DFT results

Calculations on orthorhombic PdAuSn8 (C222, #21) (under uniaxial strain of -1.5% in the [010] direction) with LDA yield a longest distance from Pd to its first shell of neighbours of 2.773 Å and a mean transverse strain of 0.489 %. With LDA, we obtain for orthorhombic NbZr3Si4 (Pmmm, #47) a density of states within about 0.2 eV of the Fermi level of 0.446 states/eV per atom.